Calculated properties

Compound  Symmetry  System  Theory  Remark  Result
Pt2In2B  Immm  -  LDA  -  density of states N(E) averaged over approximately E_F ± 0.2 eV 0.362 states/eV per atom
tetragonal C3 Hf1 Nb1 W1  I4mm  -  PBEsol  -  ΔH_f -0.49 eV per atom
Y3Co2Ga  P4/mmm  -1.5% biaxial strain in the (001) plane  SevenNet-l3i5 (machine-learned potential)  without LO-TO splitting  maximum zone-center phonon frequency (no LO-TO splitting) 190 1/cm
monoclinic B3 Ca4 La1 O10  Cm  -  RS-DDH  -  theoretical band gap E_g 7.49 eV